Compound	Symmetry	Case	Method	Remark	Result
ZrPtPdIn	F-43m	neutral Pt-on-In antisite, 32-atom cell, from the pure elements	r2SCAN	-	defect formation energy 0.14 eV
TaNi2Al	-	(110)-oriented slab, thickness ≈ 13 Å, Fe substituted for the outermost Ni	r2SCAN	-	electronic density of states near the Fermi level (within about 0.2 eV) 0.649 states/eV per atom; spin polarisation in the vicinity of the Fermi level -27.31 %; maximum site-projected spin moment 2.190 μ_B
Cd3SnSe4	I-42m, #121	In dopant on a Sn site (InSn), 1 out of 4	LDA	-	calculated E_LUMO − E_HOMO 0.000 eV
Cd5S2Te3(100) slab	Imm2, #44	6.6 Å thick layer	HISS	-	electron affinity 3.55 eV
Ti2MoAl(110) slab	P4/mmm, #123	13.7 Å thick layer	r2SCAN+SOC	-	electronic density of states near the Fermi level (within about 0.2 eV) 0.893 states/eV per atom
PtCuAl	P-3m1, #164	-	r2SCAN	-	heat of formation -0.68 eV/atom
TaMoN2	P-3m1	(10-10) surface, 12.4 Å film	mBEEF	doubtful: it includes the strain energy of another functional's geometry	surface energy per unit area 1.97 J m⁻²
Sr3Cd2P4	C2/m, #12	Ge dopant on a P site (GeP) (8-fold site), 1 out of 16	r2SCAN	-	ΔE_sub 1.14 eV
BiSbSeTe2	Cm, #8	-	MACE-MPA-0+D3(BJ) (machine-learned potential)	-	Hill shear modulus 18.01 GPa; Hill-averaged Young's modulus 46.02 GPa; VRH Poisson's ratio 0.278
BaScAuTe3	Cmcm, #63	-	PBEsol	-	cell parameter a 4.332 Å; b-axis lattice constant 14.60 Å; c-axis lattice parameter 11.04 Å; crystal density 7.254 g/cm3; mean NN distance 2.887 Å; average distance from Sc to its 6 nearest neighbors 2.976 Å
Zr4Ru(101) slab	I4/m, #87	12.1 Å thick layer	v2-sregTM	-	electronic density of states near the Fermi level (within about 0.2 eV) 1.079 states/eV per atom
V3W3Cr2	Immm, #71	-	PBEsol	without LO-TO splitting	maximum zone-center phonon frequency (no LO-TO splitting) 324 cm⁻¹